DFT results

Q: What does r2SCAN+rVV10 give for the reaction AsH3(g) → AsH2* + H* (dissociative adsorption) at the two atoms of one dimer (bare Ge and bare Ge) on clean Si(001)-2x1 (in-plane supercell area 2.36 nm²)?
A: The TS distance between the As and Ge atoms that become bonded is 2.46 angstrom, the TS distance between the H and Ge atoms that become bonded is 2.01 angstrom, the d(As–H) at the TS (bond cleaved) is 1.70 angstrom and the lower-bound estimate of the transition structure's imaginary frequency is 872 1/cm.